Computed values

* monoclinic AgCuPd2La2Ca2 in Cm, #8: LDA near-Fermi-level density of states (DOS, window half-width ≈ 0.2 eV) 0.708 states/eV per atom
* tetragonal In2ZnNb3 in P4/mmm, #123, at p = 9 GPa: PBEsol (remark: doubtful) near-Fermi-level density of states (DOS, window half-width ≈ 0.2 eV) 0.398 states/eV per atom
* rhombohedral Pt2PdSi4 in R-3m, #166, -2.4% biaxial strain parallel to (0001): HSE06 near-Fermi-level density of states (DOS, window half-width ≈ 0.2 eV) 0.255 states/eV per atom
* orthorhombic SnZn2PbSe4 in Pmmm, #47, fixed PbZn2SnS4 cell: MVS near-Fermi-level density of states (DOS, window half-width ≈ 0.2 eV) 0.179 states/eV per atom
* orthorhombic Mn4NbTi3 in Pmmm, #47, applied [010]–[100] shear of +6.75%: PBEsol near-Fermi-level density of states (DOS, window half-width ≈ 0.2 eV) 0.926 states/eV per atom, E(ε) − E(0) 10.70 meV per atom, σ_shear 4.059 GPa
* γ-AlTi in P4/mmm, #123, uniaxial [001] strain of -0.5%: LDA near-Fermi-level density of states (DOS, window half-width ≈ 0.2 eV) 0.909 states/eV per atom, average Fermi velocity 3.671 10⁵ m/s, E(ε) − E(0) 0.177 meV per atom, tension-positive uniaxial stress -0.541 GPa
* trigonal Y2Ti6N in P-3m1, #164, at p = 1.5 GPa: HSE06 near-Fermi-level density of states (DOS, window half-width ≈ 0.2 eV) 0.613 states/eV per atom
* ZrTiV3Co in R3m: PBEsol near-Fermi-level density of states (DOS, window half-width ≈ 0.2 eV) 0.885 states/eV per atom
* monoclinic GaZnLa in C2/m, #12: rev-vdW-DF2 near-Fermi-level density of states (DOS, window half-width ≈ 0.2 eV) 0.545 states/eV per atom
* orthorhombic InCa2 in Cmcm, #63, at p = 3 GPa: TASK near-Fermi-level density of states (DOS, window half-width ≈ 0.2 eV) 0.529 states/eV per atom
* TiCu2Al in Fm-3m, -1.2% biaxial strain in the (111) plane: TM near-Fermi-level density of states (DOS, window half-width ≈ 0.2 eV) 0.411 states/eV per atom, average Fermi velocity 5.101 10⁵ m/s
* tetragonal WSbBi in I4/mmm, #139: r2SCAN+rVV10 near-Fermi-level density of states (DOS, window half-width ≈ 0.2 eV) 0.411 states/eV per atom
* tetragonal Pd5Y2Si2 in P4/mmm, #123: vdW-DF3-opt1 near-Fermi-level density of states (DOS, window half-width ≈ 0.2 eV) 0.331 states/eV per atom
* hexagonal In2CuAuNi2 in P-6m2, #187: LDA near-Fermi-level density of states (DOS, window half-width ≈ 0.2 eV) 0.484 states/eV per atom
* orthorhombic CoFeMn2 in Amm2, #38, +0.5% biaxial strain parallel to (001): BEEF-vdW near-Fermi-level density of states (DOS, window half-width ≈ 0.2 eV) 1.346 states/eV per atom
* hexagonal Ga2Al3MnY3 in P-62m, #189, fixed Y3MnAl3Si2 cell: MS2 near-Fermi-level density of states (DOS, window half-width ≈ 0.2 eV) 0.397 states/eV per atom, spin polarization around the Fermi energy -41.79 %, largest local magnetic moment (spin contribution) 2.862 μ_B
* tetragonal Rh4HfLa2Ge3 in P-4m2, #115, -2% biaxial strain parallel to (100): PBEsol near-Fermi-level density of states (DOS, window half-width ≈ 0.2 eV) 0.522 states/eV per atom, E(ε) − E(0) 9.351 meV per atom, mean in-plane stress (negative in compression) -3.948 GPa
* trigonal InNi2AgSb in P3m1, #156: vdW-DF-cx near-Fermi-level density of states (DOS, window half-width ≈ 0.2 eV) 0.375 states/eV per atom
* tetragonal Au4Pt2Ca in I4/mmm, #139: r2SCAN+SOC near-Fermi-level density of states (DOS, window half-width ≈ 0.2 eV) 0.408 states/eV per atom
* orthorhombic Ti2ScAs in Cmcm, #63: r²SCAN near-Fermi-level density of states (DOS, window half-width ≈ 0.2 eV) 0.591 states/eV per atom, spin polarization around the Fermi energy -15.56 %, Voigt–Reuss–Hill shear modulus 67.01 GPa, polycrystalline Young's modulus (Hill) 166.3 GPa, largest local magnetic moment (spin contribution) 0.547 μ_B, ν_VRH 0.241
* rhombohedral NiTi in R-3m, #166: r²SCAN near-Fermi-level density of states (DOS, window half-width ≈ 0.2 eV) 0.983 states/eV per atom, average Fermi velocity 2.074 10⁵ m/s, total-energy difference E − E_P4/nmm 209.8 meV per atom
* NbCoAl5 in P4/mmm: BEEF-vdW near-Fermi-level density of states (DOS, window half-width ≈ 0.2 eV) 0.502 states/eV per atom
* tetragonal Sn4ZnPt3La2 in P-4m2, #115: LAK near-Fermi-level density of states (DOS, window half-width ≈ 0.2 eV) 0.357 states/eV per atom
* tetragonal RuO2 in P42/mnm, #136, applied [100]–[001] shear of +4.5%: TPSS near-Fermi-level density of states (DOS, window half-width ≈ 0.2 eV) 0.542 states/eV per atom
* trigonal Al5CuAgRh in P3m1, #156: SCAN near-Fermi-level density of states (DOS, window half-width ≈ 0.2 eV) 0.327 states/eV per atom
* hexagonal AgAu5 in P-62m, #189: TM near-Fermi-level density of states (DOS, window half-width ≈ 0.2 eV) 0.296 states/eV per atom
* triclinic GaCd8Si in P1, #1: HSE06 (remark: doubtful) near-Fermi-level density of states (DOS, window half-width ≈ 0.2 eV) 0.268 states/eV per atom
* tetragonal OsCoYGe2 in I-4m2, #119: OFR2 near-Fermi-level density of states (DOS, window half-width ≈ 0.2 eV) 0.437 states/eV per atom
* tetragonal CuNiCo2 in P4mm, #99: r²SCAN near-Fermi-level density of states (DOS, window half-width ≈ 0.2 eV) 0.580 states/eV per atom, average Fermi velocity 4.545 10⁵ m/s, spin polarization around the Fermi energy -52.29 %, largest local magnetic moment (spin contribution) 1.946 μ_B, atomic orbital magnetic moment (most magnetic element) 0.078 μ_B
* rhombohedral TiSrH4 in R-3m, #166, at p = 6 GPa: r2SCAN+SOC near-Fermi-level density of states (DOS, window half-width ≈ 0.2 eV) 0.302 states/eV per atom
* tetragonal RuNb7 in I4/mmm, #139: r2SCAN+SOC near-Fermi-level density of states (DOS, window half-width ≈ 0.2 eV) 0.801 states/eV per atom
* MoNb2Se3Te3 in P3m1: vdW-DF-cx near-Fermi-level density of states (DOS, window half-width ≈ 0.2 eV) 0.625 states/eV per atom